DFT results

When a normal Si-Si bond in the near-interface region of SiO2 on (001)-oriented Si (model 3) (1.6 Å from interface 1 on the Si side) is calculated with r²SCAN (remark: one site in one model; shallow levels aren't counted), the equilibrium charge state for any Fermi level position in the Si gap is 0.00 e. We ran RPA@PBEsol//r2SCAN+rVV10 on H2O adsorbed on silicon (100)-(2×1) terminated with one Br per dimer atom (intact molecule, surface coverage 0.85 nm^-2) (remark: not checked against measurements) and found that its ΔE_ads (negative means binding) is -0.12 eV.